Simulation summary

formula; space group; theory; formation energy [eV per atom]
MoTaAlC; P-6m2; r2SCAN meta-GGA; -0.4